r2SCAN gives PbMgNpO6 [P-31c] an electric field gradient Vzz at Pb of 1.06 ×10²¹ V/m², a quadrupole asymmetry parameter for lead of 0.00, an electric field gradient Vzz at Mg of 0.32 ×10²¹ V/m², a quadrupole asymmetry parameter for magnesium of 0.00, a magnitude of the Mg quadrupole coupling constant of 1.54 MHz and a highest Mg NQR frequency of 0.462 MHz.

r2SCAN gives SrSiP₂ [I4̄2d, #122] a hole effective mass mh* in the (001) plane of 0.65 m₀ and a m*h,∥c of 0.30 m₀.

r2SCAN predicts that La3CuO6 [Cmc21] has an average spin moment ms per Cu site including the moments it induces of 2 μB.

r2SCAN+U predicts that NiCr₂GeO₆ [R3, #146] has a per-atom electron population of the occupied Ge(4p) states of 0.9, a normalized first moment of the occupied Ge 4p projected density of states about the VBM of -5.47 eV, a per-atom electron population of the occupied O(2p) states of 5.0 and a normalized first moment of the occupied O 2p projected density of states about the VBM of -3.63 eV.

r2SCAN predicts that Sr₂Pt₄AgSi₃ [P4̄m2, #115] has a DOS at EF with SOC of 0.49 per eV per atom.

r2SCAN gives Na₃PtO₄ [P2/c, #13] an E(VB) − E(VB−1) in the spin channel of the valence-band maximum of 0.11 eV.

r2SCAN predicts that Sc₃NiPd₂Sn₃ [P6̄2m, #189] has an Im ε_inter at ħω = 3 eV of 19 and an Im ε_inter at ħω = 5 eV of 8.8.

r2SCAN gives Na2GaF5 [Cmcm] an electron effective mass of 0.61 m₀.

r2SCAN+rVV10 predicts that C₃H₉NO₃S [P2₁2₁2₁, #19] has a mean Bader atomic volume of carbon of 8.6 Å^3, a mean Bader atomic volume of hydrogen of 5.2 Å^3, a mean Bader atomic volume of oxygen of 17.2 Å^3, a mean Bader atomic volume of nitrogen of 10.2 Å^3 and a mean Bader atomic volume of sulfur of 5.0 Å^3.

HSE06 predicts that Ra₂SrNpO₆ [P2₁/c, #14] has a calculated minimum direct energy gap of 4.36 eV.

r2SCAN gives Ba2Ca2Zn [I4/mmm] a Ba–Zn nearest-neighbor distance of 3.48 Å and a shortest Ca–Ca distance of 3.93 Å.

r2SCAN shifted to the HSE06 gap predicts that BaPaTaO₆ [P3̄1c, #163] has a threshold energy for direct absorption of 1 per micrometer of 5.55 eV, a calculated absorption threshold measured from the band-gap energy of 0.23 eV, a threshold energy for direct absorption of 10 per micrometer of 5.96 eV, an optical absorption coefficient for vertical transitions at a wavelength of 589 nm of 0.00 per μm and a photovoltaic efficiency limit of a 0.5 μm film from direct optical transitions of 0.0 %.